{"compound": "Ba2SbO2Se2", "space_group": "I4/mmm", "method": "r2SCAN", "barium 5d density of states at the Fermi energy per eV per barium atom": 0.030, "antimony 5s density of states at the Fermi energy per eV per antimony atom": 0.26, "antimony 5p density of states at the Fermi energy per eV per antimony atom": 0.081, "oxygen 2p density of states at the Fermi energy per eV per oxygen atom": 0.081, "selenium 4p density of states at the Fermi energy per eV per selenium atom": 0.24}
{"compound": "K2Pb2O3", "space_group": "I213", "method": "r2SCAN", "electric field gradient Vzz at K [×10²¹ V/m²]": 0.94, "electric field gradient asymmetry η at the potassium nucleus": 0.00, "K quadrupolar coupling magnitude [MHz]": 1.37, "maximum potassium nuclear quadrupole resonance (NQR) frequency [MHz]": 0.687, "electric field gradient Vzz at Pb [×10²¹ V/m²]": -30.4, "electric field gradient asymmetry η at the lead nucleus": 0.00}
{"compound": "Ba2Zn2GeSi", "space_group": "P4mm", "method": "r2SCAN", "interband ε2 at 3 eV": 17, "interband ε2 at 5 eV": 5.5}
{"compound": "Hf4BiSbP2", "space_group": "P-6m2", "method": "r2SCAN", "CIELAB lightness": 72, "a* coordinate in CIELAB color space": 1, "b* (CIELAB color)": 0.00, "chroma C*": 1}
{"compound": "Mg2Ni3Sn3", "space_group": "P63/mcm", "method": "r2SCAN", "nickel 3d density of states at the Fermi energy per eV per nickel atom": 0.41, "tin 5s density of states at the Fermi energy per eV per tin atom": 0.11, "tin 5p density of states at the Fermi energy per eV per tin atom": 0.36}
{"compound": "Cs2SnS14", "space_group": "P21/c", "method": "r2SCAN+rVV10", "energy separation ΔE to the next valence band [eV]": 0.00}
{"compound": "C12H9Ag3As2N2O12", "space_group": "P-1", "method": "r2SCAN+rVV10", "second-order elastic constant C24 [GPa]": 8.4, "second-order elastic constant C25 [GPa]": 1.4, "second-order elastic constant C26 [GPa]": 3.2, "second-order elastic constant C34 [GPa]": 13.7, "second-order elastic constant C35 [GPa]": 1.8, "second-order elastic constant C36 [GPa]": 2.0}
{"compound": "C24H34N2O10", "space_group": "P-1", "method": "HSE06", "calculated Eg [eV]": 3.91}